| Formula | Space group | Case | Method | Remark | Specific surface energy [J m⁻²] |
|---|---|---|---|---|---|
| Nd3Ag4Sn4 | Immm | (011) surface | r2SCAN | - | 1.0 |
| In7GaP8 | F-43m | (110) surface | r2SCAN+rVV10 | - | 0.8 |
| CsCl-type RuGa | - | (210) slab | r2SCAN+rVV10 | - | 2.5 |
| Lu3Si4 | Immm | (114) surface | r2SCAN | - | 1.2 |
| Ba3SrNb2O9 | P-3m1 | (01-12) surface | r2SCAN | - | 0.7 |
| Sc5SiSe5 | C2/m, no. 12 | (010) slab | r2SCAN | - | 0.5 |
| Zn2AuGaO4 | I-42m, no. 121 | (102) slab | r2SCAN | perhaps lowered by a distortion | 0.7 |
| Ruddlesden-Popper Sr3Mo2O7 | I4/mmm | (001) surface | r2SCAN | - | 0.8 |
| Bi3SbTe6 | Cm | (40-1) surface | r2SCAN+D4 | - | 0.3 |
| Ta3AlC | Cmcm, no. 63 | (011) slab | PBEsol | - | 2.9 |
| Rh2O3(II) | - | (001) slab | r2SCAN | - | 1.9 |
| K2WO4 | Pnma, no. 62 | (010) slab | r2SCAN+rVV10 | perhaps lowered by a distortion | 0.4 |
| Zr4Pd2O | Fd-3m | (111) surface | r2SCAN | - | 1.8 |
| tetragonal Mn2Sb | P4/nmm | (001) surface | r2SCAN | - | 0.5 |
| YCuSb2 | P4/nmm, no. 129 | (113) slab | r2SCAN | - | 0.8 |
| V2C | P-3m1, no. 164 | (01-13) slab | PBEsol | - | 3.1 |
| LaIr2O6 | P-31m | (0001) surface | r2SCAN | may be polar | 1.1 |
| RbLiMoO4 | Cc | (11-1) surface | r2SCAN+rVV10 | may be polar | 0.6 |
| Ti8Si | C2/m, no. 12 | (31-2) slab | PBEsol | - | 2.1 |
| AlHf6N3 | P2_1/m, no. 11 | (20-1) slab | r2SCAN | - | 1.6 |
| RhBiSb | P21/c | (001) surface | RPBE | - | 0.6 |
| HoIn15Sb16 | Cm, no. 8 | (001) slab | r2SCAN+rVV10 | - | 0.5 |
| Hg8Zn3TiTe12 | P1, no. 1 | (001) slab | r2SCAN+rVV10 | - | 0.3 |
| SrAcAl | P6_3/mmc, no. 194 | (11-22) slab | r2SCAN | - | 0.8 |
| Ni8GeSi7 | P-1, no. 2 | (011) slab, no spin | r2SCAN | - | 1.9 |
| Mg2HgSe3 | Cmc2_1, no. 36 | (310) slab | r2SCAN+rVV10 | - | 0.5 |
| Co5Ir3 | C2/c | (010) surface | r2SCAN | - | 2.3 |
| K3NbTe4 | I-43m, no. 217 | (100) slab | r2SCAN+rVV10 | - | 0.3 |
| ZrCuCd | Cmcm, no. 63 | (111) slab | r2SCAN | - | 1.3 |
| Be8Cd7PbGe16P32 | I-4, no. 82 | (211) slab | r2SCAN | perhaps lowered by a distortion | 0.7 |
| GaAl4Sb5 | Imm2, no. 44 | (100) slab | r2SCAN | - | 0.6 |
| Y6TeO12 | R-3, no. 148 | (0001) slab | r2SCAN+rVV10 | - | 1.1 |